## amorphous multicomponent oxide with In, Ga and Zn cations in a mole ratio of 4:2:3, Zn atom (bonded to 4 O; to 5 O without the defect; 2.79 Å from the defect) at interstitial H (charge -1; as H on metal; nearest metals In at 1.8 Å, Ga at 2.3 Å, Ga at 2.7 Å, Zn at 2.8 Å and Zn at 3.0 Å)
r²SCAN results
remark: such values missed their lab check; a learned potential made the glass; usually not the lowest form at this charge
zinc-67 quadrupolar coupling C_Q: 36.1 MHz
quadrupolar asymmetry parameter ηQ: 0.06

## NH3* → NH2* + H* on EtCp-precovered Ir(111) (1.9 EtCp/nm²), lateral cell area: 1.61 nm²
optB88-vdW//rev-vdW-DF2 results
remark: not checked against measurements
reaction energy relative to isolated adsorbed species, without coadsorbate interactions: 0.41 eV

## NH3 at bare θ-TaN(0001) with Ta termination, 1.12 intact molecules per nm²
r2SCAN+rVV10 results
remark: the surface is metastable, as it has a lower form
sum of the net atomic Bader charges over the adsorbate: 0.04 e
ΔWF on adsorption: -1.01 eV

## pyridine adsorbed on a free monolayer of MoS2, coverage 0.72 per nm², intact
rev-vdW-DF2//r2SCAN+rVV10 results
remark: not checked against measurements
binding energy to the surface (negative if bound): -0.45 eV

## vacuum-separated ZrO2 (100) slab containing 8 cation planes and constructed from the tetragonal structure (space group P42/nmc), indexed using lattice constants 3.6 × 3.6 × 5.2 Å, double-sided O adsorption as peroxo species, +1 O per face per lateral cell of 37 Å²
r2SCAN+rVV10 results
remark: not checked against measurements; it may have no barrier to the lower form; only metastable; the k-mesh can miss a band edge
two-surface average ionization energy (IE): 6.24 eV
mean of the top- and bottom-surface EAs: 2.60 eV
computed bandgap energy (counting any surface states): 3.63 eV

## amorphous InGaZnO4, O atom (bonded to 2 In and 1 Ga at 1.88 to 2.17 Å), defect-free, quenched sample 7
LAK on r2SCAN geometries results
remark: such values missed their lab check; a learned potential made the glass
oxygen-17 quadrupolar coupling C_Q: 5.99 MHz

## monoclinic HfO2, hafnium self-interstitial, spin state with total moment 1 μB for defect charge +1 and 0 μB for defect charge 0, metastable form of the defect at charge +1
DD-r2SCAN results
remark: such values missed their lab check
Eem^vert (e⁻ capture, initial q = +1): 0.61 eV
vertical electron photoionization energy of the defect in charge state 0: 2.15 eV

## third transition state in the aqueous cleavage of the Si-O bond of SiF3-OB(OH)3⁻ (a cluster model of borosilicate glass) by HF, 3 further explicit waters, etchant at 1 mol/L, associative path; at this point: Si-O forms
ωB97M-V/SMD//B3LYP-D4 results
bond order (Wiberg) of the Si–O linkage to the departing fragment: 0.58
IAO charge on the central Si atom: 2.05 e
intrinsic atomic orbital (IAO) charge of the departing oxygen: -0.76 e
Wiberg bond order (WBO) of the forming silicon–oxygen bond: 0.06